Q: What does PBE give for Cs1 Ru2 Sc4 Te1 (No. 63)?
A: The formation energy is -0.7 eV per atom.

Task: estimate the r2SCAN+rVV10 result for B1 La1 Pt3 (No. 221).
Answer: formation energy -0.7 eV per atom

Task: estimate the PBE0 result for Li2GeO3 (lithium metagermanate) (No. 12).
Answer: formation energy -2.0 eV per atom

Task: estimate the r2SCAN+rVV10 result for As4 Be4 Ca1 Mg1 (No. 164).
Answer: formation energy -0.6 eV per atom